Computed values

With transition-state theory on r2SCAN+rVV10 (no better than guessing on published processes), we obtain for the initial uptake of MoCl5 after the inhibitor (dimethylamino)trimethylsilane (100 Pa; a layer with a one-molecule gap in each cell wherever it stays) on bare ruthenium(0001) versus amorphous SiO2, OH coverage 4.1 nm⁻² (P_prec = 10 Pa) (remark: this method missed its lab check on sticking probabilities; first steps on ideal surfaces, not a film's selectivity; one patch of a glass that a learned potential made; the slab has a lower form; this approach missed its lab check on selectivity; uptake on Ru(0001) may be too high) a lg of the substrate-to-substrate uptake rate ratio, Ru(0001) divided by SiO2, T = 250 °C of 6.2.